Calculated properties

Q: What does r²SCAN+D4+SOC give for C18H4Cl4N4S4 (P-1) (remark: doubtful: it includes the strain energy of another functional's geometry)?
A: The formation enthalpy is 0.03 eV atom⁻¹.

Task: estimate the DFT (r2SCAN) result for MnFeGa (Pnma).
Answer: minimum optical phonon frequency ω_min at the Γ point (imaginary modes negative) 81.47 cm-1